First-principles data

tetragonal strontium copper oxide (SrCu2O2) (space group I41/amd), (100)-plane biaxial strain: -2%
functional: HLE16
hole mass (harmonic mean over directions): 1.325 m_e

Mg2Y3Sn (space group P-3m1), +2.4% biaxial strain in the (0001) plane
functional: MGGAC
density of states within about 0.2 eV of the Fermi level: 0.497 states/eV per atom